At the HSE06 level, the monoclinic LiSr2Fe2N3 (110) surface [C2/c] (half a layer of N termination above LiSrFe, from the bulk band edges) shows an ionization potential of 2.87 eV.

According to HSE06, the rhombohedral Cu2NiMn3O8 (01-12) surface [R-3m] (Cu termination above Mn2O4, from the bulk band edges) has an ionization potential of 4.98 eV.

According to r²SCAN+U, the cubic ZnMo2O4 (100) surface [Fd-3m] (Zn termination above Mo2O4, from the bulk band edges) has an ionization potential of 5.06 eV.

According to HSE06, the monoclinic C8HN4O2Rb (101) surface [P2_1/c] (OH (out of C3OH) termination above CN (out of CN2), half a layer of Rb2C8O2N2, N (out of CN2), 3 C (out of C3OH) and N, from the bulk band edges) has an ionization potential of 5.97 eV.